Calculated properties

HoGa2 [Imma], (112) surface
functional: DFT-r2SCAN
work function Φ: 3.85 eV

Ba6Hf4Nb4O19 [I4/mmm, #139], (001) face
functional: DFT-r2SCAN
work function Φ: 1.30 eV

Ni5PtTaTe2 [C2/m, #12], (100) face, spin-unpolarized
functional: DFT-r2SCAN
work function Φ: 4.29 eV

tantalum triselenide (TaSe3) [P21/m, #11], (10-1) face
functional: r2SCAN+D4
work function Φ: 4.52 eV

LaPd3Si [Imma, #74], (011) face
functional: DFT-r2SCAN
work function Φ: 4.11 eV

K2O10Ti5 [Cmcm, #63], (001) face
functional: DFT-r2SCAN
work function Φ: 1.19 eV

C3ScTa3 [I4132, #214], (310) face
functional: DFT-PBEsol
work function Φ: 3.57 eV

Ni2AlSi3 [Pn-3m], (100) surface, no spin
functional: DFT-r2SCAN
work function Φ: 4.43 eV

As2C7Zr8 [P-3m1, #164], (0001) face
functional: DFT-r2SCAN
work function Φ: 5.83 eV

ThNiGe2 [Cmcm], (110) surface, no spin
functional: DFT-r2SCAN
work function Φ: 3.19 eV

YCoGe2 [Cmcm], (110) surface, no spin
functional: DFT-r2SCAN
work function Φ: 3.45 eV

BiHf2 [P63/mmc, #194], (10-15) face
functional: DFT-PBEsol
work function Φ: 3.96 eV

CoGeO4 [Cmmm, #65], (100) face
functional: DFT-r2SCAN
work function Φ: 7.11 eV

CuRhSb2Zn2 [I-42d, #122], (102) face
functional: r2SCAN+rVV10
work function Φ: 4.75 eV

CoGaSc [Pnma, #62], (010) face
functional: DFT-r2SCAN
work function Φ: 4.04 eV

MoTiV [P3m1, #156], (11-20) face
functional: DFT-r2SCAN
work function Φ: 4.22 eV